DFT results

## YAuCd (P4/mmm)
DFT (LDA) results
remark: doubtful: it includes the strain energy of another functional's geometry
formation energy: -0.55 eV per atom

## ZrTiAl6 (I4mm), 1 + 1 superlattice
DFT (LDA) results
transverse speed of sound in a polycrystal: 4.827 km/s
elastic Debye temperature: 631.9 K

## VPt (P4/mmm)
vdW-DF-cx results
remark: doubtful: it includes the strain energy of another functional's geometry
formation energy: -0.58 eV per atom

## ZnSiAsP (P-4), periodic 2/2 multilayer
DFT-PBEsol results
volume: 20.0 Å³ per atom